Calculated properties

[MS-B86bl] AlMoTiN (space group P-6m2): near-Fermi-level density of states (DOS, window half-width ≈ 0.2 eV) = 0.496 states/eV per atom